r2SCAN+rVV10 predicts that monoclinic HfO2, space group P21/c, doped with lanthanum (6.25% of cation sites) and containing 1.56% compensating oxygen vacancies (epitaxially strained to the (001) plane of the polar phase at -1% biaxial strain, in its own lowest-energy orientation, single Hf30La2O63 SQS) has a mean Born charge of lanthanum of 4.32 e, a mean Born charge of hafnium of 5.12 e and a mean Born charge of oxygen of -2.58 e.

r2SCAN+rVV10 gives charge-compensated La/Sc co-doped polar orthorhombic HfO2 (Pca2_1) with La on 3.12% and Sc on 3.12% of cation sites and vacancies on 1.56% of O sites (fully relaxed, single Hf30LaScO63 SQS) a mean Born charge of lanthanum of 4.25 e, a mean Born charge of hafnium of 5.18 e, a mean Born charge of scandium of 4.01 e and a mean Born charge of oxygen of -2.60 e.

r2SCAN+rVV10 gives monoclinic (P21/c) Hf0.5Zr0.5O2 with La on 12.5% of the cation sites and Ta on 12.5% of the cation sites (stress-free, one quasi-random Hf12Zr12La4Ta4O64 cell) a mean Born charge of lanthanum of 4.30 e, a mean Born charge of hafnium of 5.24 e, a mean Born charge of zirconium of 5.30 e, a mean Born charge of tantalum of 6.29 e and a mean Born charge of oxygen of -2.64 e.

r2SCAN+rVV10 gives La-doped, O-deficient tetragonal ZrO2 (P42/nmc) with La on 12.5% of cation sites and compensating vacancies on 3.12% of O sites (fully relaxed, single Zr28La4O62 SQS) a mean Born charge of lanthanum of 4.24 e, a mean Born charge of zirconium of 5.40 e and a mean Born charge of oxygen of -2.71 e.

r2SCAN+rVV10 gives t-phase (P42/nmc) ZrO2 with La and Ge dopants on 6.25% and 3.12% of the cation sites and compensating vacancies on 1.56% of the O sublattice (fully relaxed, single Zr29La2GeO63 SQS) a mean Born charge of lanthanum of 4.26 e, a mean Born charge of zirconium of 5.40 e, a mean Born charge of germanium of 3.83 e and a mean Born charge of oxygen of -2.68 e.

r2SCAN+rVV10 gives tetragonal ZrO2 (P42/nmc) with cation sites 6.25% occupied by La and O sites 1.56% vacant for compensation and 3.12% vacant uncompensated (fully relaxed, single Zr30La2O61 SQS) a mean Born charge of lanthanum of 4.28 e, a mean Born charge of zirconium of 5.30 e and a mean Born charge of oxygen of -2.75 e.

r2SCAN+rVV10 gives t-phase (P42/nmc) HfO2 with La and Gd dopants on 6.25% and 6.25% of the cation sites and compensating vacancies on 3.12% of the O sublattice (fully relaxed, single Hf28La2Gd2O62 SQS) (remark: the tetragonal cell is distorted, and is tetragonal only on average) a mean Born charge of lanthanum of 4.24 e, a mean Born charge of hafnium of 5.20 e, a mean Born charge of gadolinium of 4.03 e and a mean Born charge of oxygen of -2.62 e.

r2SCAN+rVV10 gives polar orthorhombic (Pca21) HfO2 with La on 6.25% of the cation sites, Si on 3.12% of the cation sites and compensating vacancies on 1.56% of the O sites (stress-free, one quasi-random Hf29La2SiO63 cell) (remark: a more distorted form of the stress-free polar phase is lower) a mean Born charge of lanthanum of 4.30 e, a mean Born charge of hafnium of 5.17 e, a mean Born charge of silicon of 3.81 e and a mean Born charge of oxygen of -2.58 e.

r2SCAN+rVV10 gives polar orthorhombic (Pca21) ZrO2 with La on 3.12% of the cation sites, Ga on 3.12% of the cation sites and compensating vacancies on 1.56% of the O sites (stress-free, one quasi-random Zr30LaGaO63 cell) a mean Born charge of lanthanum of 4.26 e, a mean Born charge of zirconium of 5.35 e, a mean Born charge of gallium of 3.52 e and a mean Born charge of oxygen of -2.67 e.

r2SCAN+rVV10 gives La-doped, O-deficient tetragonal Hf0.5Zr0.5O2 (P42/nmc) with La on 18.8% of cation sites and compensating vacancies on 4.69% of O sites (fully relaxed, single Hf13Zr13La6O61 SQS) (remark: the tetragonal cell is distorted, and is tetragonal only on average; nearer to cubic than to tetragonal) a mean Born charge of lanthanum of 4.22 e, a mean Born charge of hafnium of 5.25 e, a mean Born charge of zirconium of 5.37 e and a mean Born charge of oxygen of -2.68 e.

r2SCAN+rVV10 predicts that tetragonal (P42/nmc) ZrO2 with La on 6.25% of the cation sites, Y on 6.25% of the cation sites and compensating vacancies on 3.12% of the O sites (stress-free, one quasi-random Zr28La2Y2O62 cell) has a mean Born charge of lanthanum of 4.23 e, a mean Born charge of zirconium of 5.39 e, a mean Born charge of yttrium of 4.01 e and a mean Born charge of oxygen of -2.70 e.

r2SCAN+rVV10 gives monoclinic (P21/c) Hf0.5Zr0.5O2 with La on 12.5% of the cation sites and compensating vacancies on 3.12% of the O sites (clamped to the polar phase's (001) plane at 0% biaxial strain, in its own lowest orientation, one quasi-random Hf14Zr14La4O62 cell) a mean Born charge of lanthanum of 4.29 e, a mean Born charge of hafnium of 5.14 e, a mean Born charge of zirconium of 5.19 e and a mean Born charge of oxygen of -2.61 e.